DFT results

compound & system & functional & remark & E$_{seg}$ vs. the same defect in bulk Si (negative = bound) [eV] \\
\hline
diffusion of the As interstitial or interstitialcy along the Σ7 (321)[-111] symmetric tilt grain boundary in diamond-cubic Si & q = 0 & DFT-HSE06 & not checked against measurements & -3.46 \\